First-principles data

When a Hf-on-Ba substitution in Au3 Ba1 Si1 (C2/m, monoclinic) (substituted fraction x = 1/6) is calculated with PBEsol, the N(E) within ~0.4 eV of E_F is 0.386 states/eV per atom.
When a neutral vanadium-on-Mo antisite in Mn4 Mo1 V1 (F-43m, cubic) (24-atom simulation cell) is calculated with MGGAC, the N(E) within ~0.4 eV of E_F is 1.321 states/eV per atom.
When Ag4 Al3 La2 Zn1 (C222, orthorhombic) is calculated with vdW-DF2, the N(E) within ~0.4 eV of E_F is 0.686 states/eV per atom.
When Nb1 Si1 Ti1 (Ima2, orthorhombic) is calculated with TPSS, the N(E) within ~0.4 eV of E_F is 0.639 states/eV per atom.